## a-InGaZnO₄ (cooling rate 3 K/ps), O atom (bonded to 1 In, 1 Ga and 2 Zn; 3.02 Å from the defect) at interstitial H (charge -1; as H on metal; nearest metals Zn at 1.6 Å, Ga at 2.0 Å, Zn at 2.2 Å, Zn at 2.8 Å and Ga at 2.9 Å)
HSE06 on r²SCAN geometries results
remark: such values missed their lab check; a learned potential made the glass; usually not the lowest form at this charge
¹⁷O quadrupole coupling C_Q (eQV_zz/h): 1.74 MHz